Relaxed structures from a DFT study of As on Ga's site next to Zn on Ga's site in GaAs (F-43m)

They can include metastable forms, forms that only their symmetry keeps from distorting, and reference structures, such as a clean host or a free molecule. Many lattices were held, and may come from another functional. Learned potentials proposed many of the starting structures, and made any amorphous part.

A supercell with the defect (109 As, 106 Ga and 1 Zn atoms, charge -1), relaxed in r2SCAN:
216
Lattice="0 0 -17.0037 17.0042 0 0 0 -17.0043 0" pbc="T T T"
Ga 14.206 -14.187 -16.981
Ga 0.003 -11.329 -17.001
Ga 11.317 -5.686 -17.002
As 0.046 -0.027 -16.958
As 7.085 -15.586 -15.588
As 12.742 -15.59 -15.589
As 9.918 -12.753 -15.588
As 4.281 -12.722 -15.581
As 15.587 -12.735 -15.574
As 1.419 -9.914 -15.585
As 7.09 -9.909 -15.584
As 12.75 -9.917 -15.587
As 4.247 -7.08 -15.588
As 9.907 -7.092 -15.584
As 15.585 -7.083 -15.589
As 12.722 -4.287 -15.575
As 1.402 -4.231 -15.601
As 7.078 -4.249 -15.588
As 4.233 -1.407 -15.6
As 9.909 -1.418 -15.58
As 1.496 -15.435 -15.508
As 15.43 -1.491 -15.521
Ga 2.837 -16.978 -14.167
Ga 5.673 -14.167 -14.169
Ga 11.334 -14.173 -14.172
Ga 2.837 -11.33 -14.167
Ga 8.503 -11.335 -14.17
Ga 14.166 -11.325 -14.162
Ga 5.665 -8.496 -14.171
Ga 11.332 -8.503 -14.169
Ga 17.001 -8.498 -14.17
Ga 2.822 -5.653 -14.182
Ga 8.495 -5.666 -14.17
Ga 14.163 -5.675 -14.165
Ga 5.654 -2.825 -14.18
Ga 11.327 -2.838 -14.168
Ga 16.969 -2.831 -14.174
Ga 8.497 -0.001 -14.166
Ga 14.117 -17 -14.135
Ga 16.997 -14.117 -14.127
As 9.916 -15.587 -12.75
As 15.583 -15.585 -12.754
As 7.088 -12.751 -12.75
As 12.751 -12.753 -12.752
As 4.252 -9.914 -12.752
As 9.919 -9.92 -12.75
As 1.416 -7.08 -12.757
As 7.082 -7.083 -12.753
As 9.913 -4.253 -12.75
As 4.245 -4.247 -12.759
As 1.404 -1.407 -12.771
As 7.077 -1.417 -12.755
As 4.26 -15.583 -12.744
As 1.423 -12.722 -12.723
As 15.587 -9.914 -12.748
As 12.75 -7.09 -12.748
As 15.582 -4.26 -12.745
As 12.721 -1.422 -12.725
Ga 2.824 -2.825 -11.35
Ga 5.673 -17.001 -11.33
Ga 17 -17.002 -11.336
Ga 2.835 -14.167 -11.331
Ga 8.504 -14.169 -11.333
Ga 14.168 -14.17 -11.332
Ga 0 -11.32 -11.315
Ga 5.668 -11.335 -11.335
Ga 11.336 -11.338 -11.332
Ga 2.833 -8.496 -11.339
Ga 8.501 -8.501 -11.336
Ga 14.167 -8.504 -11.332
Ga 5.664 -5.664 -11.34
Ga 11.333 -5.668 -11.334
Ga 17 -5.674 -11.331
Ga 8.496 -2.834 -11.337
Ga 14.165 -2.836 -11.331
Ga 11.319 -0.002 -11.315
As 1.415 -15.586 -9.919
As 7.088 -15.586 -9.916
As 12.751 -15.587 -9.915
As 4.254 -12.751 -9.916
As 9.921 -12.754 -9.916
As 15.586 -12.752 -9.916
As 1.42 -9.909 -9.914
As 7.086 -9.919 -9.918
As 12.753 -9.92 -9.916
As 4.251 -7.083 -9.922
As 9.918 -7.086 -9.917
As 15.586 -7.093 -9.916
As 7.083 -4.252 -9.921
As 12.75 -4.254 -9.915
As 1.416 -4.249 -9.926
As 4.249 -1.417 -9.927
As 9.908 -1.42 -9.912
As 15.585 -1.416 -9.919
Ga 8.506 -17.002 -8.498
Ga 5.671 -14.169 -8.5
Ga 11.339 -14.17 -8.493
Ga 16.997 -14.176 -8.496
Ga 2.834 -11.335 -8.501
Ga 8.504 -11.337 -8.5
Ga 14.167 -11.339 -8.497
Ga -0.001 -8.509 -8.496
Ga 5.668 -8.501 -8.503
Ga 11.336 -8.504 -8.498
Ga 2.834 -5.666 -8.509
Ga 8.503 -5.666 -8.501
Ga 14.17 -5.675 -8.503
Ga -0.001 -2.837 -8.503
Ga 5.667 -2.834 -8.508
Ga 11.339 -2.829 -8.495
Ga 2.838 -0.001 -8.507
Ga 14.169 0 -8.492
As 4.254 -15.587 -7.088
As 9.921 -15.59 -7.083
As 15.586 -15.589 -7.076
As 1.416 -12.753 -7.087
As 7.088 -12.754 -7.083
As 12.758 -12.753 -7.082
As 4.254 -9.92 -7.086
As 9.921 -9.921 -7.083
As 15.588 -9.926 -7.079
As 1.42 -7.092 -7.097
As 7.087 -7.086 -7.086
As 12.753 -7.089 -7.082
As 4.254 -4.253 -7.091
As 9.92 -4.253 -7.084
As 15.586 -4.261 -7.095
As 1.424 -1.418 -7.095
As 7.092 -1.421 -7.096
As 12.752 -1.417 -7.079
Ga 2.832 -14.173 -5.67
Ga 8.511 -14.17 -5.665
Ga 17 -11.35 -5.655
Ga 5.672 -11.338 -5.668
Ga 11.339 -11.343 -5.665
Ga 2.835 -8.503 -5.672
Ga 8.506 -8.504 -5.668
Ga 14.17 -8.509 -5.663
Ga 0.002 -5.686 -5.687
Ga 5.67 -5.668 -5.671
Ga 11.342 -5.665 -5.662
Ga 2.836 -2.838 -5.677
Ga 8.509 -2.829 -5.665
Ga 14.193 -2.829 -5.667
Ga 5.689 -0.002 -5.685
Ga 16.995 -0.032 -5.666
Ga 11.356 -16.979 -5.648
Ga 14.148 -14.189 -5.647
As 1.415 -15.59 -4.262
As 7.089 -15.587 -4.253
As 4.252 -12.753 -4.254
As 1.417 -9.917 -4.254
As 7.088 -9.92 -4.252
As 4.256 -7.09 -4.255
As 9.922 -7.088 -4.251
As 15.585 -7.085 -4.253
As 1.429 -4.287 -4.282
As 7.089 -4.254 -4.254
As 12.752 -4.242 -4.252
As 4.279 -1.422 -4.283
As 9.925 -1.417 -4.252
As 15.58 -1.417 -4.257
As 12.778 -15.607 -4.226
As 9.922 -12.753 -4.246
As 15.596 -12.777 -4.237
As 12.757 -9.929 -4.247
Ga 2.869 -17 -2.888
Ga 11.357 -14.189 -2.856
Ga 16.987 -2.868 -2.918
Ga 0.023 -14.187 -2.799
Ga 5.672 -14.17 -2.837
Ga 14.176 -11.356 -2.828
Ga 2.842 -11.325 -2.838
Ga 8.507 -11.339 -2.837
Ga 5.672 -8.504 -2.837
Ga 11.341 -8.509 -2.834
Ga 17.002 -8.501 -2.836
Ga 2.839 -5.675 -2.841
Ga 8.501 -5.675 -2.834
Ga 14.167 -5.661 -2.837
Ga 5.673 -2.836 -2.84
Ga 11.337 -2.829 -2.811
Ga 8.512 -0.001 -2.835
Zn 14.177 -0.041 -2.826
As 1.483 -1.491 -1.575
As 4.25 -15.585 -1.421
As 9.928 -15.589 -1.418
As 15.578 -15.595 -1.426
As 7.088 -12.752 -1.419
As 12.767 -12.777 -1.409
As 1.43 -12.735 -1.417
As 4.256 -9.914 -1.417
As 9.925 -9.926 -1.416
As 15.586 -9.919 -1.418
As 1.415 -7.083 -1.419
As 7.088 -7.093 -1.419
As 12.751 -7.085 -1.42
As 4.259 -4.26 -1.423
As 9.909 -4.261 -1.418
As 15.582 -4.24 -1.423
As 7.085 -1.416 -1.42
As 12.747 -1.418 -1.423
Ga 5.668 -17.002 -0.005
Ga 8.508 -14.176 -0.007
Ga 2.876 -14.117 -0.007
Ga 11.349 -11.35 -0.004
Ga 5.689 -11.32 0
Ga 2.834 -8.498 -0.003
Ga 8.508 -8.509 -0.001
Ga 14.168 -8.501 -0.002
Ga 5.673 -5.674 -0.004
Ga 16.993 -5.659 -0.011
Ga 14.087 -2.868 -0.017
Ga 2.83 -2.832 -0.035
Ga 8.501 -2.837 -0.001
Ga 11.338 -0.032 -0.009
